{"formula": "a free-standing (011) film of 8 cation layers cut from monoclinic (P21/c) HfO2", "case": "with 1 × (O replaced by 2 F) on each face per 37 Å² cell", "xc": "one-shot HSE06 on r²SCAN+rVV10 orbitals and geometries", "remark": "not checked against measurements; the k-mesh can miss a band edge", "electron affinity (from the bulk band edge, mean of both faces) [eV]": 3.29}
{"formula": "vacuum-separated Hf0.5Zr0.5O2 (111) slab containing 5 cation planes and constructed from the non-centrosymmetric orthorhombic structure (space group Pca2_1)", "case": "polar axis c, Hf and Zr in alternate planes, in-plane lattice relaxed, with areas as cut, with 1 × (OH⁻ added on the positive face and H⁺ added on the negative face) per 45 Å² cell", "xc": "r²SCAN+rVV10", "remark": "not checked against measurements; sensitive to the arrangement of H; the k-mesh can miss a band edge", "electron affinity (from the bulk band edge, polarization's positive face) [eV]": 2.03, "electron affinity (from the bulk band edge, polarization's negative face) [eV]": 1.92}
{"formula": "unsupported (211) nanosheet comprising 5 cationic layers of antipolar Pbca-ZrO2", "case": "orientation referred to a 10.1 Å × 5.3 Å × 5.1 Å cell, in-plane strain ε_xx = ε_yy = +3%, uncovered faces", "xc": "r²SCAN+rVV10", "remark": "not checked against measurements; the k-mesh can miss a band edge", "electron affinity (from the bulk band edge, mean of both faces) [eV]": 2.68}
{"formula": "isolated MgO(210) slab of 16 cation planes built from the B1 (Fm-3m) phase", "case": "2×1 in-plane cell, uptake of 2 H2O per face per 39 Å²", "xc": "one-shot HSE06 on r²SCAN+rVV10 orbitals and geometries", "remark": "not checked against measurements; sensitive to the arrangement of H; the k-mesh can miss a band edge", "electron affinity (from the bulk band edge, mean of both faces) [eV]": -0.73}
{"formula": "freestanding Al2O3 thin film with (010) surfaces and 9 cation layers derived from the bulk θ structure (C2/m)", "case": "indices in the a, b, c = 11.8, 2.9, 5.6 Å setting, adsorbate-free", "xc": "r²SCAN+rVV10", "remark": "not checked against measurements; the k-mesh can miss a band edge", "electron affinity (from the bulk band edge, mean of both faces) [eV]": 2.00}
{"formula": "anatase TiO2 (100) (bulk I41/amd, free-standing slab, 6 cation layers)", "case": "adsorbate-free", "xc": "one-shot HSE06 on r²SCAN+rVV10 orbitals and geometries", "remark": "not checked against measurements; one-shot gaps come out too wide in this compound; the k-mesh can miss a band edge", "electron affinity (from the bulk band edge, mean of both faces) [eV]": 4.08}
{"formula": "free-standing (01-11) film of 6 cation layers cut from hexagonal (P-3m1) La2O3", "case": "orientation given for a 3.9 × 3.9 × 6.1 Å bulk cell, uncapped film at its equilibrium in-plane lattice constants, areas referred to the as-cut film", "xc": "one-shot HSE06 on r²SCAN+rVV10 orbitals and geometries", "remark": "not checked against measurements; the k-mesh can miss a band edge", "electron affinity (from the bulk band edge, mean of both faces) [eV]": 0.55}
{"formula": "(11-20) slab in vacuum with 10 cation layers cleaved from bulk wurtzite ZnO (space group P6_3mc)", "case": "after adsorption of 2 H2O per 29 Å² on each of the two surfaces", "xc": "r²SCAN+rVV10", "remark": "not checked against measurements; sensitive to the arrangement of H; the k-mesh can miss a band edge", "electron affinity (from the bulk band edge, face with the higher vacuum level) [eV]": 4.51, "electron affinity (from the bulk band edge, face with the lower vacuum level) [eV]": 4.49}
{"formula": "a free-standing (10-10) film of 8 cation layers cut from wurtzite (P63mc) GaN", "case": "bare", "xc": "r²SCAN+rVV10", "remark": "not checked against measurements; the k-mesh can miss a band edge", "electron affinity (from the bulk band edge, mean of both faces) [eV]": 3.77}
{"formula": "unsupported 4-cation-layer slab model of the rutile (P42/mnm) GeO2 (110) surface", "case": "clean film held at -2% biaxial lattice strain", "xc": "r²SCAN+rVV10", "remark": "not checked against measurements; the k-mesh can miss a band edge", "electron affinity (from the bulk band edge, mean of both faces) [eV]": 5.78}
{"formula": "a free-standing (100) film of 5 cation layers cut from rutile (P42/mnm) SnO2", "case": "bare", "xc": "HSE06 on r²SCAN+rVV10 geometries", "remark": "not checked against measurements; the k-mesh can miss a band edge", "electron affinity (from the bulk band edge, mean of both faces) [eV]": 6.40}